{"compound": "ZnAl2O4 spinel", "space_group": "Fd-3m", "system": "Zr substituting for Zn, 1 in 8", "method": "HSE06", "remark": "doubtful: the moment doesn't fit the electron count, so bands are partly filled on this k-mesh", "computed max. energy gap near EF [eV]": 5.715, "computed E_LUMO − E_HOMO [eV]": 0.000, "cell spin magnetic moment [Bohr magnetons]": 1.75, "largest local magnetic moment (spin contribution) [Bohr magnetons]": 1.242}
{"compound": "WAlO₄", "space_group": "C2/m", "method": "DD-RSH-CAM", "computed max. energy gap near EF [eV]": 3.070, "computed E_LUMO − E_HOMO [eV]": 3.070}